DFT results

At the r2SCAN on HSE06 geometries level, a defect pair of Ta incorporated on the Hf sublattice and the H interstitial in ferroelectric orthorhombic hafnium dioxide (q = -3, S = 1/2, approximately C1 symmetry) (remark: the electron may be partly the host's own) shows a summed spin population Σρ(H) of 0.07 electrons, a summed spin population Σρ(Hf) of 0.08 electrons, a summed spin population Σρ(O) of 0.23 electrons and a summed spin population Σρ(Ta) of 0.63 electrons.

According to PBEsol on HSE06 geometries, a defect pair of La incorporated on the Zr sublattice and the H interstitial in monoclinic zirconium oxide (q = +1, S = 1/2, approximately C1 symmetry) (remark: a lower, rearranged state exists) has a summed spin population Σρ(H) of 0.00 electrons, a summed spin population Σρ(La) of 0.03 electrons, a summed spin population Σρ(O) of 0.99 electrons and a summed spin population Σρ(Zr) of -0.02 electrons.